SrTiO$_3$ (amorphous), reaction Ti-O + NH3 → Ti-NH2 + H-O of one molecule with one Ti-O bond, one representative 1.78 Å bond forming angles of 99°, 108° and 133° at O, with 4 O ligands on the attacked Ti and 1 Ti and 3 Sr on the leaving O by rev-vdW-DF2 on r2SCAN+rVV10 geometries (remark: not checked against measurements; a learned potential made the glass; other bonds change too; the search is unsure in glasses with a metal) => energy of the molecule beside the bond before it reacts (relative to the free gas and the empty glass) 0.46 eV
amorphous Si2N2O, reaction Si-N + HCl → Si-Cl + H-N of one molecule with one Si-N bond, at one 1.87 Å bond picked for a low product, with the attacked Si bonded to 1 O and 3 N, and the leaving N to 3 Si at angles of 89° and 153° to the bond by r2SCAN+rVV10 (remark: not checked against measurements; a learned potential made the glass) => energy of the molecule beside the bond before it reacts (relative to the free gas and the empty glass) 0.12 eV
GeO$_2$ (amorphous), reaction Ge-O + HCl → Ge-Cl + H-O of one molecule with one Ge-O bond, for one 1.74 Å Ge–O bond selected for low product energy, attacked Ge coordinated by 4 O, leaving O by 2 Ge, Ge–O–Ge angle 136° by PBE0-D3(BJ) on r2SCAN+rVV10 geometries (remark: not checked against measurements; a learned potential made the glass) => energy of the molecule beside the bond before it reacts (relative to the free gas and the empty glass) -0.44 eV
GeSe$_2$ (amorphous), reaction Se-Se + H2S → Se-SH + H-Se of one molecule with one Se-Se bond, at one 2.36 Å bond picked as typical, with the attacked Se bonded to 1 Ge and 1 Se, and the leaving Se to 1 Se and 1 Ge at an angle of 101° to the bond by PBE0-D3(BJ) on r2SCAN+rVV10 geometries (remark: not checked against measurements; a learned potential made the glass) => energy of the molecule beside the bond before it reacts (relative to the free gas and the empty glass) -0.38 eV
amorphous SiOCN with 11 at.% H (Si$_{40}$O$_{40}$N$_{18}$C$_{10}$H$_{14}$ model), reaction Si-O + H2S → Si-SH + H-O of one molecule with one Si-O bond, single representative site, bond length 1.61 Å, bond angle 152° at the leaving O, nearest neighbors 2 O, 1 N and 1 C for the attacked Si and 2 Si for the leaving O by PBE0-D3(BJ) on r2SCAN+rVV10 geometries (remark: not checked against measurements; the glass is a bond-switching model) => energy of the molecule beside the bond before it reacts (relative to the free gas and the empty glass) 0.38 eV
Zn$_2$SiO$_4$ (amorphous), reaction Si-O + H2 → Si-H + H-O of one molecule with one Si-O bond, reaction at Si in 4-fold O coordination, cleaving a representative 1.61 Å bond to O that is linked to 1 Si and 2 Zn at 118° and 148° to the cleaved bond by r2SCAN on r2SCAN+rVV10 geometries (remark: not checked against measurements; a learned potential made the glass; the search is unsure in glasses with a metal) => energy of the molecule beside the bond before it reacts (relative to the free gas and the empty glass) 0.01 eV
WO$_3$ (amorphous), reaction W-O + H2O → W-OH + H-O of one molecule with one W-O bond, single 1.76 Å bond picked for low TS energy, attacked W 5-fold coordinated by O, leaving O 2-fold coordinated by W, bond angle at that O 126° by rev-vdW-DF2 on r2SCAN+rVV10 geometries (remark: not checked against measurements; a learned potential made the glass; other bonds change too; its cells are open ones, with large voids; the search is unsure in glasses with a metal) => energy of the molecule beside the bond before it reacts (relative to the free gas and the empty glass) -0.70 eV
amorphous SiOₓ with x = 1.75 (modelled as Si40O70), reaction Si-O + H2 → Si-H + H-O of one molecule with one Si-O bond, at one 1.65 Å bond picked for a low transition state, with the attacked Si bonded to 3 O and 1 Si, and the leaving O to 2 Si at an angle of 135° to the bond by rev-vdW-DF2 on r2SCAN+rVV10 geometries (remark: not checked against measurements; the glass is a bond-switching model) => energy of the molecule beside the bond before it reacts (relative to the free gas and the empty glass) -0.11 eV